Simulation summary

ScFe2Al4 in I4/mmm, no. 139; DFT-r2SCAN; atomic volume: 14.9 A^3/atom
Sc4InC2S in P-6m2, no. 187; DFT-r2SCAN; reflectivity at 450 nm: 37 %; reflectivity at 550 nm: 39 %; reflectivity at 633 nm: 42 %; reflectivity at 650 nm: 42 %
Sr3Au4Zn2 in C2/m; DFT-r2SCAN; elastic stiffness C44: 22.7 GPa; elastic stiffness C55: 22.0 GPa; elastic stiffness C66: 25.3 GPa; elastic stiffness C15: -1.3 GPa; elastic stiffness C25: -9.3 GPa; elastic stiffness C35: -8.8 GPa
RbCa(CO3)F in P-62m, no. 189; DFT-r2SCAN; me* (∥ ab): 0.62 m0; conduction-band effective mass along c: 0.58 m0